Q: What does a learned potential, on a structure that the potential relaxed and DFT didn't give for B4BeCTi3 (P-6m2)?
A: The volume by a learned potential, on a structure that it relaxed and DFT didn't is 8.49 Å³ per atom, the formation energy by a learned potential, on a structure that it relaxed and DFT didn't is -0.905 eV per atom and the energy above rivals by a learned potential, on a structure that it relaxed and DFT didn't is 7 meV per atom.

Q: What does a learned potential, on a structure that the potential relaxed and DFT didn't give for Os4Si2TiZr (P4/mmm)?
A: The volume by a learned potential, on a structure that it relaxed and DFT didn't is 14.17 Å³ per atom, the formation energy by a learned potential, on a structure that it relaxed and DFT didn't is -0.491 eV per atom and the energy above rivals by a learned potential, on a structure that it relaxed and DFT didn't is 138 meV per atom.

Q: What does a learned potential, on a structure that the potential relaxed and DFT didn't give for GdO6ScW (P21/c)?
A: The volume by a learned potential, on a structure that it relaxed and DFT didn't is 12.20 Å³ per atom, the formation energy by a learned potential, on a structure that it relaxed and DFT didn't is -3.198 eV per atom and the energy above rivals by a learned potential, on a structure that it relaxed and DFT didn't is 56 meV per atom.

Task: estimate the a learned potential, on a structure that the potential relaxed and DFT didn't result for MgN4Nb2Ti (R-3m).
Answer: volume by a learned potential, on a structure that it relaxed and DFT didn't 10.13 Å³ per atom, formation energy by a learned potential, on a structure that it relaxed and DFT didn't -1.311 eV per atom and energy above rivals by a learned potential, on a structure that it relaxed and DFT didn't 138 meV per atom

Task: estimate the a learned potential, on a structure that the potential relaxed and DFT didn't result for NRe2Ta2 (R-3m).
Answer: volume by a learned potential, on a structure that it relaxed and DFT didn't 13.84 Å³ per atom, formation energy by a learned potential, on a structure that it relaxed and DFT didn't -0.410 eV per atom and energy above rivals by a learned potential, on a structure that it relaxed and DFT didn't 288 meV per atom

Task: estimate the a learned potential, on a structure that the potential relaxed and DFT didn't result for B4HoRu2Sc (Pmn21).
Answer: volume by a learned potential, on a structure that it relaxed and DFT didn't 11.65 Å³ per atom, formation energy by a learned potential, on a structure that it relaxed and DFT didn't -0.665 eV per atom and energy above rivals by a learned potential, on a structure that it relaxed and DFT didn't 31 meV per atom

Task: estimate the a learned potential, on a structure that the potential relaxed and DFT didn't result for BCaRe4Si (Amm2).
Answer: volume by a learned potential, on a structure that it relaxed and DFT didn't 15.45 Å³ per atom, formation energy by a learned potential, on a structure that it relaxed and DFT didn't -0.024 eV per atom and energy above rivals by a learned potential, on a structure that it relaxed and DFT didn't 236 meV per atom

Q: What does a learned potential, on a structure that the potential relaxed and DFT didn't give for CuGe4O7 (Pmn21)?
A: The volume by a learned potential, on a structure that it relaxed and DFT didn't is 10.19 Å³ per atom, the formation energy by a learned potential, on a structure that it relaxed and DFT didn't is -1.643 eV per atom and the energy above rivals by a learned potential, on a structure that it relaxed and DFT didn't is 118 meV per atom.

Task: estimate the a learned potential, on a structure that the potential relaxed and DFT didn't result for Ba3AlN3 (C2/m).
Answer: volume by a learned potential, on a structure that it relaxed and DFT didn't 19.12 Å³ per atom, formation energy by a learned potential, on a structure that it relaxed and DFT didn't -0.837 eV per atom and energy above rivals by a learned potential, on a structure that it relaxed and DFT didn't 49 meV per atom

Q: What does a learned potential, on a structure that the potential relaxed and DFT didn't give for Mo2Re2N (R-3m)?
A: The volume by a learned potential, on a structure that it relaxed and DFT didn't is 12.98 Å³ per atom, the formation energy by a learned potential, on a structure that it relaxed and DFT didn't is -0.140 eV per atom and the energy above rivals by a learned potential, on a structure that it relaxed and DFT didn't is 43 meV per atom.

Q: What does a learned potential, on a structure that the potential relaxed and DFT didn't give for BaTaTe3 (Pnma)?
A: The volume by a learned potential, on a structure that it relaxed and DFT didn't is 29.94 Å³ per atom, the formation energy by a learned potential, on a structure that it relaxed and DFT didn't is -0.997 eV per atom and the energy above rivals by a learned potential, on a structure that it relaxed and DFT didn't is 127 meV per atom.

Task: estimate the a learned potential, on a structure that the potential relaxed and DFT didn't result for Cd3Ge3Nd2Zn3 (P-62m).
Answer: volume by a learned potential, on a structure that it relaxed and DFT didn't 20.08 Å³ per atom, formation energy by a learned potential, on a structure that it relaxed and DFT didn't -0.402 eV per atom and energy above rivals by a learned potential, on a structure that it relaxed and DFT didn't 25 meV per atom

Task: estimate the a learned potential, on a structure that the potential relaxed and DFT didn't result for Mg4N9Ta3Ti2 (C2/m).
Answer: volume by a learned potential, on a structure that it relaxed and DFT didn't 9.92 Å³ per atom, formation energy by a learned potential, on a structure that it relaxed and DFT didn't -1.330 eV per atom and energy above rivals by a learned potential, on a structure that it relaxed and DFT didn't 53 meV per atom

Q: What does a learned potential, on a structure that the potential relaxed and DFT didn't give for MgN3V2 (P63/mmc)?
A: The volume by a learned potential, on a structure that it relaxed and DFT didn't is 8.82 Å³ per atom, the formation energy by a learned potential, on a structure that it relaxed and DFT didn't is -1.045 eV per atom and the energy above rivals by a learned potential, on a structure that it relaxed and DFT didn't is 41 meV per atom.

Task: estimate the a learned potential, on a structure that the potential relaxed and DFT didn't result for F5Nb3O13Rb2W3 (Pmm2).
Answer: volume by a learned potential, on a structure that it relaxed and DFT didn't 14.58 Å³ per atom, formation energy by a learned potential, on a structure that it relaxed and DFT didn't -2.603 eV per atom and energy above rivals by a learned potential, on a structure that it relaxed and DFT didn't 91 meV per atom

Q: What does a learned potential, on a structure that the potential relaxed and DFT didn't give for Ag2Li2Pt (R-3m)?
A: The volume by a learned potential, on a structure that it relaxed and DFT didn't is 14.90 Å³ per atom, the formation energy by a learned potential, on a structure that it relaxed and DFT didn't is -0.240 eV per atom and the energy above rivals by a learned potential, on a structure that it relaxed and DFT didn't is 48 meV per atom.